Computed values

With HSE06, we obtain for 2H-molybdenum(IV) sulfide (P6_3/mmc, #194) (under an applied pressure of 2 GPa) (remark: doubtful: it includes the strain energy of another functional's geometry) an enthalpy referenced to the octahedrally coordinated 1T polymorph of -357.2 meV per atom.